Computed values

Compound & Space group & Case & Theory & Remark & Result & experiment \\
\hline
Li4SrO & P4/nmm & - & r2SCAN meta-GGA & - & bulk modulus 24 GPa & - \\
C3N4Ti8 & No. 212 & - & r2SCAN meta-GGA & - & density 5.03 g/cm³; energy above competing phases -6 meV/atom; cohesive energy 6.83 eV/atom; states at Fermi level 0.32 per eV per atom & - \\
Sb4Se14W7 & No. 147 & - & HSE06 hybrid DFT & - & theoretical least direct gap 0.94 eV; theoretical band gap with spin-orbit coupling 0.80 eV & - \\
N11Si6Y3 & No. 100 & - & r2SCAN meta-GGA & - & theoretical band gap 3.50 eV & - \\
In5IrSm3 & No. 189 & - & r2SCAN meta-GGA & - & shear modulus 45 GPa; Young's modulus 113 GPa & - \\
MoN2Sc & No. 62 & - & revTPSS & - & magnetic moment 0.00 μB/atom & - \\
AsCu12S2Se3 & No. 2 & - & DFT (PBEsol) & - & magnetic moment 0.00 μB/atom & - \\
wolframite-type nickel(II) molybdate & No. 13 & - & HSE06 hybrid DFT & - & formation energy -1.79 eV/atom & NiMoO4 (C2/m): formation enthalpy = -251.3 kcal/mol (298 K) \\
K2MgSn & No. 176 & - & r2SCAN meta-GGA & - & formation energy -0.08 eV/atom & - \\
GaAlGe2Se2 & R3m & (0001) surface, against: TiO2 & HSE06, as a correction to r²SCAN+rVV10 & from the mean of two unlike faces & ionisation energy by HSE06 5.04 eV; electron affinity by HSE06 3.76 eV & - \\
Ba2N2Th & No. 166 & - & r²SCAN+U & - & magnetic moment 0.00 μB/atom & - \\
dysprosium stannate & No. 227 & - & r2SCAN meta-GGA & - & density 8.00 g/cm³; energy above competing phases -71 meV/atom & - \\
NiO5Te2 & No. 60 & - & r²SCAN+U & - & theoretical least direct gap 2.56 eV; theoretical band gap with spin-orbit coupling 2.51 eV & - \\
BrFNb2O11Ta3 & No. 1 & - & r²SCAN+D4 & - & exfoliation energy 6.3 meV/Å² & - \\
(0001)-oriented rhombohedral tungsten(IV) sulfide surface & - & - & r²SCAN+D4 & - & surface energy 0.17 J/m2 & - \\
BaCaO4Si & No. 19 & - & r²SCAN+U, at the ground state's structure & - & estimated depth of Ce³⁺'s 5d level below the conduction band 1.75 eV & - \\
(112)-oriented Hf7O32PbZr8 surface & No. 121 & - & r2SCAN meta-GGA & - & surface energy 1.47 J/m2 & - \\
Ge8IrPt7Ti8 & No. 44 & - & r2SCAN meta-GGA & - & density 10.10 g/cm³; energy above competing phases 152 meV/atom; cohesive energy 5.61 eV/atom; states at Fermi level 0.15 per eV per atom & - \\
(110)-oriented Ga3N4Tc surface & No. 31 & - & r2SCAN meta-GGA & - & work function 4.98 eV & - \\
Ba2NiO5Zn & No. 74 & - & r²SCAN+U & - & density 6.16 g/cm³ & - \\
Ti4Ta3Hg2B12 & P-3m1 & (0001) surface & the study of adsorption in HSE06 (starting from r²SCAN's structures) & - & adsorption energy of O by HSE06 2.53 eV & - \\
Pd5Y3 & No. 63 & - & r2SCAN meta-GGA & - & magnetic moment 0.00 μB/atom & - \\
Ca8HNi15O39Si & No. 6 & - & r²SCAN+U & the magnetic order is undecided & largest atomic moment 1.62 μB; magnetisation 0.01 T; size of the spin polarisation at Fermi level 13 %; lead of parallel spins over the best other order -3 meV per magnetic atom & - \\
O5Pb3Sn & No. 26 & - & r²SCAN, of the electrons alone, at long wavelengths & - & refractive index 2.334; birefringence 0.082 & - \\